Computed values

| Crystal | Space group | Functional | Lowest photon energy with direct absorption coefficient α_dir ≥ 1 μm⁻¹ [eV] | Computed absorption onset relative to the band gap [eV] | Lowest photon energy with direct absorption coefficient α_dir ≥ 10 μm⁻¹ [eV] | Absorption coefficient at 589 nm from direct transitions [per μm] | Theoretical maximum power conversion efficiency of a 0.5 μm thick solar cell from direct absorption [%] |
|---|---|---|---|---|---|---|---|
| SrCu2(BO3)2 | I4/mcm | r2SCAN shifted to the HSE06 gap | 3.99 | 0.14 | 3.99 | 0.00 | 0.0 |
| K2Mn(SO4)2·2H2O | P-1 | r2SCAN+U shifted to the HSE06 gap | 6.73 | 0.83 | 7.63 | 0.00 | 0.0 |
| Cs2BeO2 | P2_1/c | r2SCAN shifted to the HSE06 gap | 4.64 | 0.50 | 5.33 | 0.00 | 0.0 |
| C4H5N3S | P-1 | r2SCAN+rVV10 shifted to the HSE06 gap | 5.00 | 0.11 | 5.18 | 0.00 | 0.0 |
| C4H8CdO6 | P2_1/c | r2SCAN+rVV10 shifted to the HSE06 gap | 6.76 | 0.43 | 7.19 | 0.00 | 0.0 |
| tetragonal Ba2MgSi2O7 | - | r2SCAN shifted to the HSE06 gap | 6.77 | 0.50 | 7.40 | 0.00 | 0.0 |
| RbPb2YCl8 | P2/m | r2SCAN shifted to the HSE06 gap with spin–orbit coupling | 4.19 | 0.38 | 4.41 | 0.00 | 0.0 |
| NaScVCl6 | P-31c | r2SCAN+U shifted to the HSE06 gap | 3.40 | 0.11 | 3.46 | 0.00 | 1.1 |